α-cristobalite SiO2(101) with 4.9 single silanols per nm², reaction O-InMe2* + N2O → O-InMe(OMe)* + N2 (oxidant's insertion; following O-H* + InMe3 → O-InMe2* + CH4; the grafted In is bonded to one O and one OH of the surface), 1.63 nm² cell / HSE06-D3(BJ)//r2SCAN+rVV10 / lowest unoccupied level of the slab (after the step, with any gaseous product gone, relative to vacuum): -1.34 eV